Computed values

In2AlPSb2 (space group Imm2, No. 44), cell parameters taken from In2AlAsSb2 | DFT (PBEsol) | average nearest-neighbor distance: 2.658 angstrom | average P-site bond length (4 nearest neighbors): 2.572 angstrom
tantalum vanadium gallium germanide Ta3V3GaGe (space group R3, No. 146), under biaxial strain of +1.5% in the (10-10) plane, other dimensions fixed | DFT (PBEsol) | average nearest-neighbor distance: 2.551 angstrom | minimum first-shell coordination distance d_min of V: 2.471 angstrom | d_max from V to its first coordination shell: 3.197 angstrom
Fe2CoPdNi4 (space group C2/m), +1.5% uniaxial strain along [010], other dimensions held | DFT (PBE) | average nearest-neighbor distance: 2.553 angstrom | minimum first-shell coordination distance d_min of Pd: 2.553 angstrom | d_max from Pd to its first coordination shell: 2.585 angstrom
RuNiGeSi (space group Pmn21, No. 31), uniaxially strained by -3% along [100], zero transverse strain | DFT (r2SCAN) | average nearest-neighbor distance: 2.348 angstrom | minimum first-shell coordination distance d_min of Ge: 2.379 angstrom | d_max from Ge to its first coordination shell: 2.677 angstrom
titanium tin sulfide TiSn2S6 (space group P-3m1, No. 164), under biaxial strain of +1.6% in the (0001) plane, other dimensions fixed | PBE+D3(BJ) | average nearest-neighbor distance: 2.542 angstrom | minimum first-shell coordination distance d_min of Sn: 2.574 angstrom | d_max from Sn to its first coordination shell: 2.575 angstrom
strontium bismuth tantalum oxide Sr2BiTaO6 (space group I4/m, No. 87), cell parameters taken from Ca2BiTaO6 | DFT-LDA | average nearest-neighbor distance: 2.089 angstrom | average Sr-site bond length (4 nearest neighbors): 2.500 angstrom
TiWO5 (space group Amm2), -4.5% biaxial strain in the (100) plane, other dimensions held | DFT (PBE) | average nearest-neighbor distance: 1.848 angstrom | minimum first-shell coordination distance d_min of W: 1.775 angstrom | d_max from W to its first coordination shell: 1.997 angstrom
strontium lead titanium oxide SrPbTi2O6 (space group Amm2, No. 38), under biaxial strain of -3% in the (001) plane, other dimensions fixed | DFT (PBEsol) | average nearest-neighbor distance: 2.000 angstrom | minimum first-shell coordination distance d_min of Pb: 2.507 angstrom | d_max from Pb to its first coordination shell: 2.518 angstrom
scandium aluminum nitride ScAl5N6 (space group P3m1, No. 156), cell parameters taken from GaAl5N6 | DFT (PBEsol) | average nearest-neighbor distance: 1.879 angstrom | average Sc-site bond length (4 nearest neighbors): 2.010 angstrom
titanium tantalum silicide Ti3TaSi4 (space group Pmmm, No. 47), uniaxially strained by -3.6% along [001], zero transverse strain | DFT (PBEsol) | average nearest-neighbor distance: 2.536 angstrom | minimum first-shell coordination distance d_min of Ta: 2.577 angstrom | d_max from Ta to its first coordination shell: 2.828 angstrom
Sn3Ge4Si5 (space group P3m1, No. 156), under biaxial strain of -1.5% in the (0001) plane, other dimensions fixed | DFT (PBEsol) | average nearest-neighbor distance: 2.443 angstrom | minimum first-shell coordination distance d_min of Si: 2.358 angstrom | d_max from Si to its first coordination shell: 2.513 angstrom
P-gold monobromide | r²SCAN+D3(BJ) (remark: doubtful) | average nearest-neighbor distance: 2.473 angstrom | average Br-site bond length (2 nearest neighbors): 2.473 angstrom
barium zirconium titanium oxide Ba2ZrTiO6 (space group Imm2, No. 44), cell parameters taken from Pb2ZrTiO6 | DFT (PBE) | average nearest-neighbor distance: 2.178 angstrom | average Ba-site bond length (5 nearest neighbors): 2.883 angstrom
SiPd (space group F-43m, No. 216) | DFT (PBEsol) (remark: doubtful) | average nearest-neighbor distance: 2.331 angstrom | a-axis lattice constant: 5.383 angstrom | average Pd-site bond length (4 nearest neighbors): 2.331 angstrom
barium strontium tin oxide Ba2SrSn3O9 (space group P4/mmm, No. 123), cell parameters taken from Ba2SrTi3O9 | DFT (r2SCAN) | average nearest-neighbor distance: 2.143 angstrom | average Sn-site bond length (6 nearest neighbors): 1.985 angstrom
Pd-Al compound Pd3Al (space group Pm-3m, No. 221), cell parameters taken from Ni3Al | DFT (PBEsol) | average nearest-neighbor distance: 2.488 angstrom | average Pd-site bond length (12 nearest neighbors): 2.488 angstrom